Calculated properties

Compound & Space group & Case & Method & Remark & Result & experiment \\
\hline
CrGeAsO$_{6}$ & P4$_{2}$nm & temperature: 300 & Boltzmann equation in r2SCAN+U & without scattering by spins & mean lattice thermal conductivity in r2SCAN+U at 300 K 35.9 W/(m K); lattice thermal conductivity in its worst direction at 300 K by the Boltzmann equation in r2SCAN+U 32.84 W/(m K); ratio of the best direction's lattice thermal conductivity to the worst's at 300 K by the Boltzmann equation in r2SCAN+U 1.28 & - \\
Cu3Ta7O19 & C2 & temperature: 300 & Boltzmann equation in r2SCAN+U & - & mean lattice thermal conductivity in r2SCAN+U at 300 K 2.38 W/(m K); lattice thermal conductivity in its worst direction at 300 K by the Boltzmann equation in r2SCAN+U 2.22 W/(m K); ratio of the best direction's lattice thermal conductivity to the worst's at 300 K by the Boltzmann equation in r2SCAN+U 1.17; mean width of the phonons, as a share of their frequency, in r2SCAN+U at 300 K 3.3 %; share of the lattice thermal conductivity that is tunnelling between modes at 300 K by the Boltzmann equation in r2SCAN+U 36.66 % & - \\
SrW2O6 & Pbcn & temperature: 300 & Boltzmann equation in r2SCAN+U & without scattering by spins & mean lattice thermal conductivity in r2SCAN+U at 300 K 4.33 W/(m K); lattice thermal conductivity in its worst direction at 300 K by the Boltzmann equation in r2SCAN+U 3.20 W/(m K); ratio of the best direction's lattice thermal conductivity to the worst's at 300 K by the Boltzmann equation in r2SCAN+U 1.87 & - \\
Li3Ni3TaO7 & R3 & temperature: 300 & Boltzmann equation in r2SCAN+U & without scattering by spins & mean lattice thermal conductivity in r2SCAN+U at 300 K 5.14 W/(m K); lattice thermal conductivity in its worst direction at 300 K by the Boltzmann equation in r2SCAN+U 4.83 W/(m K); ratio of the best direction's lattice thermal conductivity to the worst's at 300 K by the Boltzmann equation in r2SCAN+U 1.10 & - \\
monoclinic copper monoxide & - & temperature: 300 & Boltzmann equation in r2SCAN+U & without scattering by spins & mean lattice thermal conductivity in r2SCAN+U at 300 K 53.7 W/(m K); lattice thermal conductivity in its worst direction at 300 K by the Boltzmann equation in r2SCAN+U 34.43 W/(m K); ratio of the best direction's lattice thermal conductivity to the worst's at 300 K by the Boltzmann equation in r2SCAN+U 2.00 & thermal conductivity = 17.7 W/(m K) (ceramic, 311 K, bulk density 6.76 g/cm3) \\
NiPbNa$_{2}$O$_{4}$ & P2/m & temperature: 300 & Boltzmann equation in r2SCAN+U & without scattering by spins & mean lattice thermal conductivity in r2SCAN+U at 300 K 5.69 W/(m K); lattice thermal conductivity in its worst direction at 300 K by the Boltzmann equation in r2SCAN+U 3.53 W/(m K); ratio of the best direction's lattice thermal conductivity to the worst's at 300 K by the Boltzmann equation in r2SCAN+U 2.10 & - \\
WRh$_{2}$O$_{6}$ & P4$_{2}$/mnm & temperature: 300 & Boltzmann equation in r2SCAN+U & - & mean lattice thermal conductivity in r2SCAN+U at 300 K 18.0 W/(m K); lattice thermal conductivity in its worst direction at 300 K by the Boltzmann equation in r2SCAN+U 14.30 W/(m K); ratio of the best direction's lattice thermal conductivity to the worst's at 300 K by the Boltzmann equation in r2SCAN+U 1.39; mean width of the phonons, as a share of their frequency, at 300 K by the Boltzmann equation in r2SCAN+U 1.00 %; share of the lattice thermal conductivity that is tunnelling between modes at 300 K by the Boltzmann equation in r2SCAN+U 2.00 % & - \\
VMg$_{4}$O$_{5}$ & I4/m & temperature: 300 & Boltzmann equation in r2SCAN+U & without scattering by spins & mean lattice thermal conductivity in r2SCAN+U at 300 K 33.3 W/(m K); lattice thermal conductivity in its worst direction at 300 K by the Boltzmann equation in r2SCAN+U 32.99 W/(m K); ratio of the best direction's lattice thermal conductivity to the worst's at 300 K by the Boltzmann equation in r2SCAN+U 1.03 & - \\
NiMgO$_{2}$ & I4$_{1}$/amd & temperature: 300 & Boltzmann equation in r2SCAN+U & without scattering by spins & mean lattice thermal conductivity in r2SCAN+U at 300 K 37.6 W/(m K); lattice thermal conductivity in its worst direction at 300 K by the Boltzmann equation in r2SCAN+U 35.40 W/(m K) & - \\
Ni(NO$_{3}$)$_{2}$ (nickelous nitrate) & Pa-3 & temperature: 300 & Boltzmann equation in r2SCAN+U & without scattering by spins & mean lattice thermal conductivity in r2SCAN+U at 300 K 2.08 W/(m K); lattice thermal conductivity in its worst direction at 300 K by the Boltzmann equation in r2SCAN+U 2.08 W/(m K); ratio of the best direction's lattice thermal conductivity to the worst's at 300 K by the Boltzmann equation in r2SCAN+U 1.00 & - \\
LiNiO2 & C2/m & temperature: 300 & Boltzmann equation in r2SCAN+U & without scattering by spins & mean lattice thermal conductivity in r2SCAN+U at 300 K 15.6 W/(m K); lattice thermal conductivity in its worst direction at 300 K by the Boltzmann equation in r2SCAN+U 5.67 W/(m K); ratio of the best direction's lattice thermal conductivity to the worst's at 300 K by the Boltzmann equation in r2SCAN+U 4.93 & - \\
Mo$_{2}$WO$_{6}$ & P-31m & temperature: 300 & Boltzmann equation in r2SCAN+U & without scattering by spins & mean lattice thermal conductivity in r2SCAN+U at 300 K 34.6 W/(m K); lattice thermal conductivity in its worst direction at 300 K by the Boltzmann equation in r2SCAN+U 31.04 W/(m K); ratio of the best direction's lattice thermal conductivity to the worst's at 300 K by the Boltzmann equation in r2SCAN+U 1.34 & - \\
Pd$_{3}$NiO$_{4}$ & Pmna & temperature: 300 & Boltzmann equation in r2SCAN+U & without scattering by spins & mean lattice thermal conductivity in r2SCAN+U at 300 K 35.7 W/(m K); lattice thermal conductivity in its worst direction at 300 K by the Boltzmann equation in r2SCAN+U 30.76 W/(m K); ratio of the best direction's lattice thermal conductivity to the worst's at 300 K by the Boltzmann equation in r2SCAN+U 1.33 & - \\
Sr7Mn4O15 & I4/mmm & - & Boltzmann equation in r2SCAN+U & without scattering by spins & mean lattice thermal conductivity in r2SCAN+U at 300 K 8.29 W/(m K) & - \\
Ta$_{3}$TiCu$_{3}$O$_{11}$ & R-3c & temperature: 300 & Boltzmann equation in r2SCAN+U & - & mean lattice thermal conductivity in r2SCAN+U at 300 K 1.72 W/(m K); lattice thermal conductivity in its worst direction at 300 K by the Boltzmann equation in r2SCAN+U 1.61 W/(m K); ratio of the best direction's lattice thermal conductivity to the worst's at 300 K by the Boltzmann equation in r2SCAN+U 1.20; mean width of the phonons, as a share of their frequency, in r2SCAN+U at 300 K 6.3 %; share of the lattice thermal conductivity that is tunnelling between modes at 300 K by the Boltzmann equation in r2SCAN+U 44.49 % & - \\
MnGe$_{2}$O$_{6}$ & P4$_{2}$/mnm & temperature: 300 & Boltzmann equation in r2SCAN+U & without scattering by spins & mean lattice thermal conductivity in r2SCAN+U at 300 K 37.5 W/(m K); lattice thermal conductivity in its worst direction at 300 K by the Boltzmann equation in r2SCAN+U 33.03 W/(m K); ratio of the best direction's lattice thermal conductivity to the worst's at 300 K by the Boltzmann equation in r2SCAN+U 1.40 & - \\